Computed values

compound  symmetry  functional  spin polarization near EF [%]  largest atomic spin magnetic moment [μ_B]
Sr4RuFe3O12  P4/mmm  r2SCAN meta-GGA  22.02  3.814